1. a free-standing (101) film of 8 cation layers cut from non-polar orthorhombic (Pbcn) HfO2, indexed on a 4.9 × 5.7 × 5.2 Å cell, bare: PBEsol on r²SCAN+rVV10 geometries (remark: not checked against measurements) surface energy (mean of both faces) 1.57 J/m2, energy relative to the bulk monoclinic (P21/c) phase 632.7 meV per cation, energy of the crystal that it was cut from relative to the bulk monoclinic (P21/c) phase 133.1 meV per cation, magnitude of the difference between its faces' vacuum levels 0.00 eV
2. a free-standing (101) film of 8 cation layers cut from polar orthorhombic (Pca21) ZrO2, polar axis c, with 2 H2O taken up on each face and 1 × (H⁺ taken off on the positive face and H⁺ added on the negative face) per 37 Å² cell: one-shot HSE06 on r²SCAN+rVV10 orbitals and geometries (remark: not checked against measurements) surface energy (mean of both faces, relative to the crystal and free H2O at 0 K) 0.23 J/m2, energy relative to the bulk monoclinic (P21/c) phase and free H2O at 0 K 129.1 meV per cation, energy of the crystal that it was cut from relative to the bulk monoclinic (P21/c) phase 62.4 meV per cation, energy change from the bare film (per cell, taking up H2O, negative if favorable) -7.172 eV
3. a free-standing (110) film of 6 cation layers cut from tetragonal (P42/nmc) Hf0.5Zr0.5O2, indexed on a 3.6 × 3.6 × 5.2 Å cell, Hf and Zr in alternate planes, with 1 × (O replaced by 2 F) on each face per 26 Å² cell: r²SCAN on r²SCAN+rVV10 geometries (remark: not checked against measurements; it may have no barrier to the lower form; only metastable) surface energy (mean of both faces, relative to the crystal and free HF and H2O at 0 K) 0.26 J/m2, energy relative to the bulk monoclinic (P21/c) phase and free HF and H2O at 0 K 183.7 meV per cation, energy change from the bare film (per O replaced by 2 F, taking up HF and giving off H2O, negative if favorable) -2.725 eV, magnitude of the difference between its faces' vacuum levels 0.06 eV
4. isolated TiO₂(110) slab of 3 cation planes built from the α-PbO₂-like Pbcn phase, hkl relative to a 4.5 Å × 5.5 Å × 4.9 Å cell, unpassivated: r²SCAN+rVV10 (remark: not checked against measurements) surface energy (mean of both faces) 1.35 J/m2, magnitude of the difference between its faces' vacuum levels 0.00 eV
5. VAl₃ (vanadium trialuminide) in I4/mmm, (110) face, outer planes as cut: AlV/Al2/AlV/Al2 at depths of 0.0/1.3/2.7/4.0 Å, axes: 3.8 × 3.8 × 8.3 Å: r²SCAN+rVV10//rev-vdW-DF2 (remark: not checked against measurements) surface energy (at mid-range chemical potentials) 2.59 J/m2
6. a free-standing (11-20) film of 6 cation layers cut from α (corundum, R-3c) Al2O3, indexed on a 4.8 × 4.8 × 13.0 Å cell, with 2 H2O taken up on each face per 36 Å² cell: r²SCAN+rVV10 (remark: this method missed its lab check) surface energy (mean of both faces, relative to the crystal and free H2O at 0 K) 0.56 J/m2, energy change from the bare film (per H2O taken up, negative if favorable) -2.186 eV
7. Ni₂Si (dinickel silicide) in Pnma, (101) face, outer planes as cut: Si/Ni/Ni/Si at depths of 0.0/0.3/1.1/1.4 Å, axes: 5.0 × 3.7 × 7.0 Å: rev-vdW-DF2 (remark: not checked against measurements) surface energy (at mid-range chemical potentials) 2.45 J/m2, surface energy (Si-poor limit) 2.55 J/m2, surface energy (Si-rich limit) 2.34 J/m2
8. NiSi2 in Fm-3m, (311) surface, outer planes as cut: Ni/Si/Si/Ni at depths of 0.0/0.4/1.2/1.6 Å: RPBE//rev-vdW-DF2 (remark: not checked against measurements) surface energy (at mid-range chemical potentials) 1.40 J/m2
9. VSi2 in P6222, (10-11) surface, outer planes as cut: VSi/V/VSi/Si at depths of 0.0/0.6/1.1/1.7 Å: r²SCAN+rVV10//rev-vdW-DF2 (remark: not checked against measurements) surface energy (at mid-range chemical potentials) 3.00 J/m2
10. IrSi (iridium monosilicide) in Pnma, (102) face, outer planes as cut: Ir/Si/Si/Ir at depths of 0.0/0.1/0.4/0.5 Å, axes: 5.6 × 3.3 × 6.3 Å: rev-vdW-DF2 (remark: not checked against measurements) surface energy 2.58 J/m2
11. TiSi₂ (titanium disilicide) in Fddd, (010) face, outer planes as cut: Ti/Si/Si/Ti at depths of 0.0/0.7/1.4/2.1 Å, axes: 4.8 × 8.3 × 8.5 Å: RPBE//rev-vdW-DF2 (remark: not checked against measurements) surface energy (at mid-range chemical potentials) 2.29 J/m2
12. Mo3Si in Pm-3n, (211) surface, outer planes as cut: Mo2/Mo2Si2/Mo2/Mo2 at depths of 0.0/0.5/1.0/2.0 Å: RPBE//rev-vdW-DF2 (remark: not checked against measurements) surface energy 2.44 J/m2